DFT results

With HSE06 on r²SCAN geometries, we obtain for a Zn atom (bonded to 3 O and 1 H; to 4 O without the defect; 1.84 Å from the defect) at an O vacancy with one H 3.0 Å away (charge -1; as H on metal; the missing O was bonded to 1 Ga and 2 Zn; the metals nearest to the vacant site are Ga at 1.6 Å, Zn at 1.7 Å, Zn at 2.0 Å, Zn at 3.0 Å and Zn at 3.2 Å) in amorphous InGaZnO_x (In/Ga/Zn molar ratio 5/1/3) (remark: such values missed their lab check; a learned potential made the glass; it may ionize in a larger cell; metals trap two of the electrons, and in HSE06 such forms are almost never as stable as charge +1) a ⁶⁷Zn NMR quadrupolar coupling parameter C_Q of 32.8 MHz.